Calculated properties

At the RPBE//r2SCAN+rVV10 level, the etch step Cl2(g) → 2 Cl (each on 1 Ru) (Cl2 breaking its Cl-Cl bond) on bare RuO2(110) (1.18 nm² cell) (remark: not checked against measurements; its electronic state is in doubt; r2SCAN+rVV10's magnetism here may be an artefact) shows a reaction energy (from the separated reactants to the product) of -1.90 eV.